Computed values

RaCrSi2O6 (#123) by r²SCAN+U => largest atomic moment 2.88 μB, magnetisation 0.00 T, lead of parallel spins over the best other order -378 meV per magnetic atom
GdRu5Si3B (#129) by DFT-r2SCAN => largest atomic moment 6.98 μB, magnetisation 0.50 T, size of the spin polarisation at Fermi level 18 %
NaSrCo2F7 (#74) by DFT-r2SCAN => largest atomic moment 2.61 μB, magnetisation 0.00 T, lead of parallel spins over the best other order -40 meV per magnetic atom
EuYTiO5 (#11) by DFT-r2SCAN (remark: the magnetic order is undecided) => largest atomic moment 5.95 μB, magnetisation 0.64 T, lead of parallel spins over the best other order 0.0 meV per magnetic atom
Nb4Co8Al3Si (#221) by DFT-r2SCAN => largest atomic moment 1.26 μB, magnetisation 0.51 T, size of the spin polarisation at Fermi level 99 %, lead of parallel spins over the best other order 161 meV per magnetic atom
Na3NiO4 (#13) by r²SCAN+U (remark: the magnetic order is undecided) => largest atomic moment 0.44 μB, magnetisation 0.13 T, lead of parallel spins over the best other order 0.0 meV per magnetic atom
Mn3Fe2O4F4 (R3m) by r²SCAN+U => largest atomic moment 4.17 μB, magnetisation 1.06 T, lead of parallel spins over the best other order -159 meV per magnetic atom
Pr2NiTiO6 (P21/c) by DFT-r2SCAN (remark: 4f moments left out) => largest atomic moment 1.63 μB, magnetisation 0.00 T, lead of parallel spins over the best other order -11 meV per magnetic atom
NiMnF8 (#44) by DFT-r2SCAN => largest atomic moment 2.25 μB, magnetisation 0.00 T, lead of parallel spins over the best other order -1 meV per magnetic atom
orthorhombic SrCuO2 by DFT-r2SCAN => largest atomic moment 0.56 μB, magnetisation 0.00 T, lead of parallel spins over the best other order -10.3 meV per magnetic atom
MnFeCo2 (#123) by DFT-r2SCAN => largest atomic moment 3.25 μB, magnetisation 2.33 T, size of the spin polarisation at Fermi level 20 %, lead of parallel spins over the best other order 254 meV per magnetic atom
LiEuSb (#187) by r²SCAN+rVV10 => largest atomic moment 6.89 μB, magnetisation 1.02 T, size of the spin polarisation at Fermi level 100 %, lead of parallel spins over the best other order 9 meV per magnetic atom